Calculated properties

1. NbNiAl (space group F-43m): r2SCAN magnetic moment 0.0 μB/atom
2. LiVMoO6 (space group R3): r2SCAN magnetic moment 0.0 μB/atom
3. monoclinic Sr3OI3Cl (space group P2_1/m): r2SCAN+rVV10 magnetic moment 0.0 μB/atom
4. tetragonal Cu3Cl4 (space group I-42m): r2SCAN magnetic moment 0.1 μB/atom
5. hexagonal Rh3InPb2 (space group P6/mmm): r2SCAN+rVV10 magnetic moment 0.0 μB/atom
6. orthorhombic BaCo2Ge2O7 (space group Pnma): r2SCAN magnetic moment 0.0 μB/atom
7. AgCNO (space group Cmcm): r2SCAN+rVV10 magnetic moment 0.0 μB/atom
8. Cs12Sn2Sb6O (space group P-3m1): r2SCAN+rVV10 magnetic moment 0.0 μB/atom